With r²SCAN, we obtain for a-In-Ga-Zn-O (In:Ga:Zn = 3:1:1) containing an O_i defect (charge -2, as an oxide ion, with O bonded to Ga at 1.95 Å, Ga at 1.96 Å, In at 2.07 Å, In at 2.11 Å) (remark: a learned potential made the glass) a highest harmonic wavenumber of the defect's atoms, with the host held of 637 cm-1 and a Bader charge of that O of -1.29 e.

Calculations on the O-S pair (interstitial O and S on Cu's site) in Cu (space group Fm-3m) (108-site supercell) with RPBE on rescaled r²SCAN geometries (remark: not checked against measurements) yield a binding energy (of the most stable configuration found, positive if they attract) of 0.253 eV.

With r²SCAN, we obtain for Ge on Zr's site next to a vacancy of O in monoclinic ZrO2 (space group P21/c) (charge -2, on the O site with 3 Zr at 2.05 to 2.16 Å) (remark: such values missed their lab check) an initial-state O 1s binding-energy shift from the perfect crystal (one atom 3.1 Å from the defect's centre, the lower in value of 2 sorts there) of -0.26 eV, an initial-state O 1s binding-energy shift from the perfect crystal (one atom 3.1 Å from the defect's centre, the higher in value of 2 sorts there) of -0.18 eV, an initial-state O 1s binding-energy shift from the perfect crystal (one atom 3.2 Å from the defect's centre) of -0.03 eV, an initial-state O 1s binding-energy shift from the perfect crystal (mean over 2 atoms 3.6 Å from the defect's centre) of -0.88 eV, an initial-state O 1s binding-energy shift from the perfect crystal (one atom 3.8 Å from the defect's centre) of -0.22 eV and an initial-state O 1s binding-energy shift from the perfect crystal (one atom 5.1 Å from the defect's centre) of -0.53 eV.

Calculations on an In atom (bonded to 5 O and 1 H; to 6 O without the defect; 1.97 Å from the defect) at an O vacancy holding one H (charge +1; as H on metal; the missing O was bonded to 1 In and 3 Zn; nearest metals Zn at 1.7 Å, In at 2.2 Å, Zn at 2.4 Å, Zn at 2.5 Å and In at 3.3 Å) in In-Zn-O in the amorphous phase (In:Zn at. ratio 1:1) with r²SCAN (remark: such values missed their lab check, which had only other elements; a learned potential made the glass) yield a quadrupole coupling C_Q of ¹¹⁵In of -63 MHz and a field-gradient asymmetry η of 0.67.

With HSE06 (partly with r²SCAN force constants) + T-matrix and Boltzmann transport, we obtain for a Cd substitutional on Zn in zinc blende ZnTe (neutral defects at 1e20 cm⁻³) (remark: the same calculation in r2SCAN missed its lab check; a lower structure may have been missed; this charge state may not be the stable one) a reduction of the lattice thermal conductivity at 300 K of 18 % and an added thermal resistivity at 300 K of 12 m K/kW.

Calculations on the dissociation of Al(CH$_3$CH(CH$_2$)CH$_3$)F$_2$* into Al(CH$_3$CH(CH$_2$)CH$_3$)F* and F* on Al-terminated RuAl(100) with rev-vdW-DF2 yield a Al-F distance in the transition state (breaking bond) of 3.33 Å, a magnitude of the transition state's imaginary frequency (rigid slab) of 103 cm-1, a net Bader charge on the adsorbate in the transition state of -0.69 e and a zero-point correction to the forward barrier of -0.02 eV.

With ωB97X-D3(BJ), we obtain for gaseous Ti(NEt2)⁻ (triplet, anion of: (diethylamido)titanium) a Ti-N distance of 1.996 Å.

Calculations on a C atom (in C3H9Si; bonded to 3 H and Si; one of 3 alike) of reacted SiMe3(OEt) (split into C3H9Si (on O) and C2H5O (on Mo)) on Mo(110) surface with a 1/2 ML (2×1) oxygen overlayer in threefold sites (at a coverage of 0.89/nm²) with RPBE ΔSCF on r²SCAN+rVV10 geometries (remark: its lab check passed, but had no case like this; other products may be lower) yield a core-level C 1s binding energy (from the Fermi level, calibrated to one measured line) of 284.23 eV.

Calculations on an isolated neutral Fe–Pb atom pair (lowest electronic state found, classical scattering, repulsive part of the potential, Pb projectile on a stationary Fe target, lab-frame energy) with scalar-relativistic r²SCAN (remark: not checked against measurements) yield a nuclear stopping cross section (at 471 eV) of 757 eV Å², a nuclear stopping cross section (at 1413 eV) of 1430 eV Å², a nuclear stopping cross section (at 4710 eV) of 2620 eV Å² and a nuclear stopping cross section (at 14131 eV) of 4340 eV Å².

With PBEsol on r²SCAN+rVV10 geometries, we obtain for the perovskite polymorph of LaScO$_3$ (film orientation (110), biaxial strain +2%, space group Pnma (No. 62), pseudocubic frame with a ≤ b) (remark: not checked against measurements) a mean Born effective charge of La along a of 4.30 e, a mean Born effective charge of La along b of 4.30 e, a mean Born effective charge of La along c of 3.95 e, a mean Born effective charge of Sc along a of 4.09 e, a mean Born effective charge of Sc along b of 4.09 e and a mean Born effective charge of Sc along c of 3.99 e.

Calculations on the gas-phase protolysis MoO2Cl2 + CH3CH(CH3)OH → MoO2(CH3CH(CH3)O)Cl + HCl with transition-state theory with Eckart tunneling on PW6B95-D3(BJ)//ωB97X-D3(BJ) (remark: the same calculation in ωB97M-V missed its lab check on rates) yield a log10 of the rate constant in cm³ molecule⁻¹ s⁻¹ (100 °C, high-pressure limit) of -18.8, a log10 of the rate constant in cm³ molecule⁻¹ s⁻¹ (200 °C, high-pressure limit) of -18.1, a log10 of the rate constant in cm³ molecule⁻¹ s⁻¹ (300 °C, high-pressure limit) of -17.6 and a log10 of the rate constant in cm³ molecule⁻¹ s⁻¹ (400 °C, high-pressure limit) of -17.3.

With HSE, we obtain for a Co substitutional on Al in YAl$_3$N$_4$ (space group Cm) (ordered-alloy cell, site 2a, N coordination number 4, mean interatomic distance to these N atoms 1.96 Å) a distance from the Co atom to its nearest neighbour, N (charge +2) of 1.87 Å, a displacement of the Co atom from the lattice site (charge +2) of 0.05 Å, a distance from the Co atom to its nearest neighbour, N (charge +1) of 1.90 Å, a displacement of the Co atom from the lattice site (charge +1) of 0.12 Å, a distance from the Co atom to its nearest neighbour, N (charge 0) of 1.94 Å and a displacement of the Co atom from the lattice site (charge 0) of 0.03 Å.

Calculations on the band of the bend of OH bonded to Ta (mixed with the Ta-O stretch of OH bonded to Ta; the 3rd highest in wavenumber of 3 such; one mode per cell) on amorphous Ta$_2$O$_5$ with a surface OH density of 4.7 nm⁻² (A$_{cell}$ = 1.3 nm²) with GGA-PBEsol (remark: not checked against measurements; one small patch, and a learned potential made the glass; less sure, as it couples to atoms that were held; rough, from few k-points) yield an infrared intensity (per cell, summed over both in-plane directions) of 310 km/mol.

Calculations on heavily boron-doped ZnO (P63mc, 2.78% of the zinc replaced, 1.2×10²¹ dopant atoms/cm³) (regularly spaced neutral dopants, constrained to the pristine r2SCAN cell, no SO coupling) with TASK on r²SCAN geometries (remark: not checked against measurements) yield a dopant scattering potential for electrons (rms matrix element times cell volume, between states 0.60 Å⁻¹ apart and 1.05 eV from the band edge) of 56 eV Å³.

Calculations on attack by OH⁻(aq) on the SiON model cluster SiF$_3$-OSi(NH$_2$)$_3$ with rupture of the Si–O bond (associative attack at 1 molar etchant, with 3 more water molecules included explicitly) with LC-ωPBE-D3(BJ)/SMD//B3LYP-D4 (remark: this method missed its lab check) yield a Gibbs energy barrier at 25 °C (largest rise from the reactants or any minimum reached first) of 56.0 kJ/mol and a log10 of the Eyring rate per bond in s⁻¹ (25 °C, 1 mol/L of etchant) of 3.0.

Calculations on (cyclopentadienyl)trimethoxohafnium adsorbed on a full inhibitor layer of acetylacetone (enol) (bound by Hacac → C5H7O2* + ½ H2; 2.5 per nm²) on Ru (0001), bare (10 Pa gas pressure, 1.57 nm² cell) with transition-state theory on rev-vdW-DF2//r²SCAN+rVV10 (remark: not checked against measurements; with estimated vibrations) yield a log10 of the equilibrium fractional coverage by the intact molecule, ignoring reactions (250 °C) of -8.1.

With r²SCAN+rVV10, we obtain for Sn:HfO$_2$, monoclinic P21/c, with Sn on 3.12% of cation sites and uncompensated V_O on 3.12% of O sites (unstressed, disorder represented by a single Hf$_{31}$SnO$_{62}$ quasirandom cell) a mean Born effective charge of Sn of 1.89 e, a mean Born effective charge of Hf of 5.15 e and a mean Born effective charge of O of -2.61 e.

With ωB97M-V/SMD//B3LYP-D4 with no outer waters, we obtain for the [Cu(C$_2$H$_8$N$_2$)(H$_2$O)$_3$]2+ cation in aqueous media (square pyramidal, doublet, ligand bound by 2 amine N; ligand, in any protonation state: ethylenediamine) an intrinsic atomic orbital charge on Cu of 1.38 e, an intrinsic atomic orbital charge on the ethylenediamine ligand of 0.38 e, a mean intrinsic atomic orbital charge per water ligand of 0.08 e, an intrinsic atomic orbital charge on the most positive H of 0.441 e and a spin population on Cu of 0.70.

Calculations on W$_3$NiB$_3$ (space group Cmcm) (r²SCAN geometry, a < b < c setting) with r²SCAN+SOC + Boltzmann transport with a constant mean free path (remark: not checked against measurements) yield a transverse orbital magnetoresistance Δρ/ρ (averaged over three axes, with field times mean free path at 100 T nm) of 1.6 %, a transverse orbital magnetoresistance Δρ/ρ (averaged over three axes, with field times mean free path at 1000 T nm) of 43 %, a longitudinal orbital magnetoresistance Δρ/ρ (averaged over three axes, with field times mean free path at 100 T nm) of 0.41 % and a longitudinal orbital magnetoresistance Δρ/ρ (averaged over three axes, with field times mean free path at 1000 T nm) of 11 %.

Calculations on the reaction MoH2* + H* → MoH* + H2* on Si-terminated hexagonal MoSi2(10-11) with r²SCAN+rVV10//rev-vdW-DF2 (remark: this method puts whole depositions too far uphill; the surface itself rearranges; an adsorbed atom has sunk below the surface) yield a reaction energy (each species adsorbed separately) of 1.06 eV.

Calculations on a free-standing 1.71 nm thick (001) film of TaP (tantalum monophosphide) (space group I4$_1$md) (12 atomic layers thick, inequivalent surfaces, Ta termination on top, in-plane current along the less conductive <100> direction at 300 K) with PBEsol on rescaled r²SCAN geometries (remark: not checked against measurements; functionals differ widely on its moments) yield a ballistic conductance per width of 8.72 G₀/nm, a ballistic conductance per cross-sectional area of 0.398 ×10¹⁵ S/m², a ratio to the bulk's ballistic conductance per area of 7.80 and a ratio to the bulk's conductivity (at the same constant relaxation time) of 4.74.

With GGA-PBEsol, we obtain for Ru$_9$Zn$_7$Sb$_8$ (space group Fm$\bar{3}$m) (r2SCAN lattice parameters and atomic positions) a mean Fermi velocity of 2.86 ×10⁵ m/s.

With r²SCAN+rVV10, we obtain for a Pca2_1 Hf$_{0.5}$Zr$_{0.5}$O$_2$ (110) slab in vacuum (8 cation layers) (polar axis c, Hf and Zr in alternate planes, in-plane lattice relaxed, with areas as cut, bare) (remark: not checked against measurements) a lower principal in-plane strain from the bulk's lattice (positive if tensile) of -0.62 %, a higher principal in-plane strain from the bulk's lattice (positive if tensile) of 1.21 % and an energy gained by relaxing the in-plane lattice of 5.1 meV per cation.

Calculations on an O atom (bonded to 3 In and 1 Zn at 1.94 to 2.42 Å) in amorphous In-Zn oxide (In:Zn = 2:1) (defect-free, quenched sample 1) with r²SCAN (remark: such values missed their lab check; a learned potential made the glass) yield a quadrupole coupling C_Q of ¹⁷O of -2.92 MHz and a field-gradient asymmetry η of 0.66.